DFT results

| Formula | Symmetry | Method | Gap slope with pressure [meV/GPa] | Computed gap slope with log volume [eV] | Computed least direct gap slope with log volume [eV] | Hydrostatic bulk modulus [GPa] |
|---|---|---|---|---|---|---|
| MgNbIrZn | F-43m, No. 216 | r²SCAN | 7.1 | -1.19 | -1.62 | 168 |
| AgIn$_5$Se$_4$S$_4$ | P-42m, No. 111 | r2SCAN+rVV10 | 19.4 | -0.65 | -0.25 | 33.7 |